With HSE06, we obtain for NbWTa₂Si₄ in Pmm2 a calculated energy band gap of 0.00 eV. Calculations on Ge (germanium) with HSE06 yield a calculated energy band gap of 0.77 eV. With DD-r2SCANH, we obtain for Ge2N2O in Cc a calculated energy band gap of 5.29 eV. Calculations on Zr₂Co₂Ag in C2/m with HSE06 (remark: doubtful: it relaxed to a cell whose proportions differ from the given one's by over 8%) yield a calculated energy band gap of 0.00 eV. Calculations on Na₂YBiO₄ in P2/m (pressurized to 7.5 GPa) with HSE12 yield a calculated energy band gap of 3.55 eV. With HSE06, we obtain for theta-aluminium oxide in C2/m (pressurized to 3 GPa) a calculated energy band gap of 6.71 eV. When Al2O3 (θ, C2/m) at ambient pressure is measured, the band gap is 7.4 eV. With r2SCAN, we obtain for Gd₃ScN in Pm3̄m a calculated energy band gap of 0.00 eV. With B1WC, we obtain for CoAsO₄ in C2/m a calculated energy band gap of 3.49 eV. Calculations on B3 beryllium sulphide (uniaxial strain ε = +2% along [001]) with rMGGAC yield a calculated energy band gap of 3.92 eV. In the lab, unstrained BeS (F-43m) shows a band gap of 5.5 eV. With HSE06, we obtain for BaGaAlSe₄ in P4/nbm a calculated energy band gap of 2.86 eV. Calculations on AgAlSeS in Cc with mBEEF yield a calculated energy band gap of 2.35 eV. Calculations on antifluorite dimagnesium carbide ((110)-plane biaxial strain: +2.25%) with HSE06 yield a calculated energy band gap of 1.29 eV.